DFT results

Task: estimate the DFT-r2SCAN result for BaSr4Ca [P4/mmm].
Answer: density of states within about 0.2 eV of the Fermi energy 1.251 states/eV per atom

Q: What does DFT-PBEsol give for Cl substituting for F (next to 2 Cd) in Rb2MgCdF6 [P4/mmm] (1 in 18)?
A: The substitutional energy is 2.4 eV.

Q: What does DFT-PBEsol give for a Bi-on-Hg substitution in Mg2CdHgTe4 [P3m1] (site fraction 1/4) (remark: doubtful: the moment doesn't fit the electron count, so bands are partly filled on this k-mesh)?
A: The net spin magnetisation per cell is 0.667 μ_B and the largest local magnetic moment (spin contribution) is 0.213 μ_B.

Task: estimate the WC result for the (100) surface of CdHg2S3 [Imm2] (10.4 Å film) (remark: doubtful: it includes the strain energy of another functional's geometry).
Answer: surface energy 0.4 J/m2

Q: What does PET-MAD-S 1.6 (machine-learned potential) give for a Hf-on-Nb substitution (next to 4 Mo and 4 Rh) in Nb4Mo3Rh [Pmmm] (site fraction 1/16)?
A: The substitutional energy is -0.4 eV.

Task: estimate the DFT (LDA) result for the (1 1 0) Zr4CrZn3 surface [P4/mmm] (9.3 Å thick).
Answer: density of states within about 0.2 eV of the Fermi energy 0.955 states/eV per atom, spin polarization near EF -15.65 % and largest local magnetic moment (spin contribution) 1.868 μ_B

Task: estimate the TASK result for the (1 1 0) CrAl surface [Imma] (11.0 Å thick) (remark: doubtful).
Answer: WF 4.2 eV

Q: What does DFT (LDA) give for the (0 1 0) In3Ga2As4Sb surface [Cm] (8.5 Å thick)?
A: The ionisation energy is 5.0 eV.